AlGaN2 [P3m1] by DFT (r2SCAN) => theoretical band gap 3.38 eV
AsBi3Se2Te4 [#44] by hybrid DFT (HSE06) => theoretical band gap 0.00 eV
PbGe2H6 [C2/m] by DFT (r2SCAN) => theoretical band gap 0.28 eV
FeGaMnMo [#215] by DFT (r2SCAN) => theoretical band gap 0.00 eV
LuNbO6Sr2 [#12] by hybrid DFT (HSE06) => theoretical band gap 4.82 eV
CuAlTe2 [I-42d] by DFT (r2SCAN) => theoretical band gap 1.67 eV; vs observed: band gap = 2.06 eV (approximate)
Cu3Si [Fm-3m], on the lattice of Fe3Si by hybrid DFT (HSE06) => theoretical band gap 0.00 eV
PuSn3 [#221] by hybrid DFT (HSE06) (remark: not the ground state) => theoretical band gap 0.00 eV